DFT results

formula  system  functional  remark  H–Ge interatomic distance for the new bond in the product structure [Å]
clean Si(001)-2×1 apart from a top layer of Ge  reaction CH2CH(CH3)2* → H* + CH2C(CH3)2(g) (β-hydride elimination; the group's β H atom goes to a surface Ge atom that is two bonds from its site) at the two atoms of one dimer (Ge-CH2CH(CH3)2 and Ge-H), in-plane supercell area of 2.36 nm²  r2SCAN+rVV10  a state with two lone dangling bonds may have a lower, spin-polarized form  1.54